{"formula": "Mg8PtGe2 (magnesium platinum germanide)", "sg": "No. 12", "xc": "r²SCAN", "volume-normalized absorption cross section of a small nanosphere in water (400–700 nm) [μm²/μm³]": 10, "volume-normalized absorption cross section of a small nanosphere in water (700–1350 nm) [μm²/μm³]": 3.6}
{"formula": "HfMoN (hafnium molybdenum nitride)", "sg": "No. 129", "xc": "r²SCAN", "volume-normalized absorption cross section of a small nanosphere in water (400–700 nm) [μm²/μm³]": 11, "volume-normalized absorption cross section of a small nanosphere in water (700–1350 nm) [μm²/μm³]": 6.8}
{"formula": "intermetallic LaNiAg2", "sg": "No. 63", "xc": "r²SCAN", "volume-normalized absorption cross section of a small nanosphere in water (400–700 nm) [μm²/μm³]": 20, "volume-normalized absorption cross section of a small nanosphere in water (700–1350 nm) [μm²/μm³]": 6.1}
{"formula": "intermetallic Sr2AgGa", "sg": "No. 11", "xc": "r²SCAN", "volume-normalized absorption cross section of a small nanosphere in water (400–700 nm) [μm²/μm³]": 35, "volume-normalized absorption cross section of a small nanosphere in water (700–1350 nm) [μm²/μm³]": 6.8}
{"formula": "intermetallic FeCuAl2", "sg": "No. 123", "xc": "r²SCAN", "volume-normalized absorption cross section of a small nanosphere in water (400–700 nm) [μm²/μm³]": 14, "volume-normalized absorption cross section of a small nanosphere in water (700–1350 nm) [μm²/μm³]": 4.6}
{"formula": "intermetallic HfAuIn2", "sg": "No. 123", "xc": "r²SCAN", "volume-normalized absorption cross section of a small nanosphere in water (400–700 nm) [μm²/μm³]": 12, "volume-normalized absorption cross section of a small nanosphere in water (700–1350 nm) [μm²/μm³]": 5.3}
{"formula": "intermetallic Ti2RhPd", "sg": "No. 123", "xc": "r²SCAN", "volume-normalized absorption cross section of a small nanosphere in water (400–700 nm) [μm²/μm³]": 14, "volume-normalized absorption cross section of a small nanosphere in water (700–1350 nm) [μm²/μm³]": 4.6}
{"formula": "CaCu3Ga2", "sg": "P6/mmm", "xc": "r²SCAN", "volume-normalized absorption cross section of a small nanosphere in water (400–700 nm) [μm²/μm³]": 21, "volume-normalized absorption cross section of a small nanosphere in water (700–1350 nm) [μm²/μm³]": 4.7}